Simulation summary

With r2SCAN, we obtain for CaGa3 in #221 a cell volume per atom of 19.7 Å³ per atom.